First-principles data

## Ag3 Au3 Hg1 Mg2 (#8)
r2SCAN-L results
remark: doubtful: it includes the strain energy of another functional's geometry
energy of mixing from Mg2Au3Ag4 and Mg2Au3Hg4 in the C2/m structure: 0.677 meV/atom

## Ag1 Au3 Hg3 Mg2 (#8)
r2SCAN-L results
remark: doubtful: it includes the strain energy of another functional's geometry
energy of mixing from Mg2Au3Ag4 and Mg2Au3Hg4 in the C2/m structure: 0.943 meV/atom